Computed values

Task: estimate the HISS result for ordered PbSe₀.₅Te₀.₅(100) surface in Pmn2₁ (4.5 Å film).
Answer: ionisation energy 5.3 eV

Task: estimate the DFT-PBEsol result for the (110) surface plane of BaSnNb₂O₈ (barium tin niobium oxide) in C2/m (10.0 Å film).
Answer: ionisation energy 6.6 eV

Q: What does DFT-PBEsol give for the (001) surface plane of KFeCl₄ (potassium iron chloride) in P2₁/c (9.7 Å film)?
A: The ionisation energy is 7.0 eV.

Q: What does rVV10 give for a two-dimensional crystal of MoNCl₃ in P1̄ (1 layer)?
A: The ionisation energy is 7.8 eV.

Q: What does vdW-DF-C09 give for the (11-20) surface of MgLa2HfO6 in R-3 (5.7 Å film)?
A: The ionisation energy is 5.4 eV.

Task: estimate the rev-vdW-DF2 result for the (010) surface plane of AgCuO₂ (silver copper oxide) in P2₁/c (6.5 Å film).
Answer: ionisation energy 5.4 eV

Q: What does DFT-HSE06 give for the (110) surface plane of CuInS₂ (copper indium sulfide) in Pnma (9.2 Å film)?
A: The ionisation energy is 6.3 eV.
In the lab, CuInS2 (I-42d) shows an ionisation energy of 5.05 eV.

Q: What does MS2 give for the (100) surface of ramsdellite TiO2 in Pnma (14.1 Å film)?
A: The ionisation energy is 8.2 eV.
In the lab, TiO2 (phase not stated) shows an ionisation energy of 7.3 eV.

Task: estimate the r2SCAN+D3(BJ) result for Mg₂Zn₃SSe₄(100) surface in Imm2 (8.0 Å film).
Answer: ionisation energy 6.2 eV

Task: estimate the DFT-r2SCAN result for the (010) surface plane of Zr₂CoS₄ (zirconium cobalt sulfide) in Cm (3.6 Å film).
Answer: ionisation energy 5.2 eV

Q: What does DFT (LDA) give for a two-dimensional crystal of SiSSe in P2₁/c (3 layers)?
A: The ionisation energy is 6.1 eV.

Q: What does HSEsol give for Ag₃BrI₂(010) surface in Imm2 (20.2 Å film)?
A: The ionisation energy is 6.6 eV.

Q: What does DFT-HSE06 give for Cs₂OsO₂Cl₄(100) surface in I4/mmm (10.8 Å film)?
A: The ionisation energy is 6.9 eV.

Q: What does DFT-HSE06 give for the (100) surface plane of K₂CdSnS₄ (potassium cadmium tin sulfide) in I4̄ (10.9 Å film)?
A: The ionisation energy is 6.4 eV.

Task: estimate the r2SCAN+D4 result for In₃Ga₂AsSb₄(100) surface in Imm2 (8.9 Å film).
Answer: ionisation energy 4.7 eV

Task: estimate the DFT-HSE06 result for Mg₃S₂Se(100) surface in Immm (3.7 Å film).
Answer: ionisation energy 6.1 eV

Q: What does DFT-HSE06 give for α-Mg₂C₃(001) surface (5.6 Å film)?
A: The ionisation energy is 3.8 eV.

Task: estimate the rVV10 result for a sheet of CrPS3Te in C2/m (2 layers).
Answer: ionisation energy 5.8 eV

Q: What does r2SCAN+SOC give for SrPo(001) surface in Fm3̄m (16.9 Å film)?
A: The ionisation energy is 3.9 eV.

Task: estimate the DFT-HSE06 result for Ga₃AlN₂P₂(112̄0) surface in R3m (5.3 Å film).
Answer: ionisation energy 5.7 eV

Task: estimate the optB88-vdW result for the (100) surface plane of SrO₂ (strontium oxide) in Immm (6.3 Å film).
Answer: ionisation energy 3.2 eV

Task: estimate the DFT-r2SCAN result for the (101̄0) surface plane of PtPd₃Te₈ (platinum palladium telluride) in P3̄m1 (3.5 Å film).
Answer: ionisation energy 4.8 eV

Task: estimate the r2SCAN+rVV10 result for the (100) surface of CoPSe in P21/c (16.6 Å film).
Answer: ionisation energy 5.1 eV

Q: What does r2SCAN+SOC give for the (100) surface of In2GaPSb2 in I-4m2 (10.9 Å film)?
A: The ionisation energy is 4.7 eV.

Task: estimate the DFT-PBEsol result for the (101̄0) surface plane of Rb₂CdSnCl₆ (rubidium cadmium tin chloride) in R3̄ (4.4 Å film).
Answer: ionisation energy 6.3 eV

Task: estimate the rVV10 result for a two-dimensional crystal of Sb₃AsSe₆ in P2₁/m (1 layer).
Answer: ionisation energy 5.1 eV

Task: estimate the AM05 result for SnGeSeTe(010) surface in R3m (10.4 Å film).
Answer: ionisation energy 4.4 eV

Q: What does DFT-HSE06 give for ordered AgCl₀.₅Br₀.₅(110) surface in I4̄2d (4.2 Å film)?
A: The ionisation energy is 7.0 eV.

Q: What does DFT (LDA) give for In₃As₂Sb(110) surface in Cmc2₁ (8.6 Å film)?
A: The ionisation energy is 5.2 eV.

Q: What does DFT-r2SCAN give for the (100) surface plane of In₂GaAl₂Sb₅ (indium gallium aluminum antimonide) in I4̄m2 (8.9 Å film)?
A: The ionisation energy is 4.8 eV.

Q: What does DFT (LDA) give for SrTeF₆(100) surface in C2/m (13.4 Å film)?
A: The ionisation energy is 7.5 eV.

Q: What does DFT-HSE06 give for a sheet of WMoSe2Te2?
A: The ionisation energy is 5.3 eV.